DFT results

r2SCAN+U+rVV10 predicts that Cs2Hg2NiBr8 (cesium mercury nickel bromide) (C2/m) has a mean Bader charge (Cs) of 0.84 e, a mean Bader charge (Hg) of 0.71 e, a mean Bader charge (Ni) of 1.02 e and a mean Bader charge (Br) of -0.52 e.
HSE06 + SOC predicts that electrons in Zr3AlC2 MAX phase (P63/mmc) has a Seebeck coefficient at 900 K (doping 1e+18 per cm³) of 13 μV/K, a Seebeck coefficient at 900 K (doping 1e+19 per cm³) of 13 μV/K and a Seebeck coefficient at 900 K (doping 1e+20 per cm³) of 13 μV/K.
r2SCAN + SOC gives Ba3V2S7 (barium vanadium sulfide) (P6_3) a magnetic anisotropy constant of 0.030 MJ/m³ and a magnetic anisotropy energy of 0.060 meV per magnetic atom.
r2SCAN+rVV10 and r2SCAN predicts that La3AlS6 (lanthanum aluminum sulfide) (Cmc2_1) has an electron polaron mass of 2.1 m_e.
r2SCAN+rVV10 with HSE06 band edges gives a sulfur antisite on the molybdenum site (SMo) in 3R-MoS2 (R3m) (in the growth that favours it most) a formation energy with Fermi level in mid gap of 3.50 eV.
r2SCAN+rVV10 gives R-3m Pt3Te4(0001) on P63/mcm Zr5Al3C(0001) a work of separation of 1.78 J/m² and a contact potential of 1.62 eV.
HSE06 hybrid DFT predicts that NaTl3V2Cl9 (sodium thallium vanadium chloride) (C2/m) has a calculated band gap of 0.61 eV.
r2SCAN meta-GGA gives the La-Pt-Au-Sn compound La2Pt3AuSn4 (P-4m2) a quadrupole coupling size (Au) of 125 MHz and a highest NQR line (Au) of 62.4 MHz.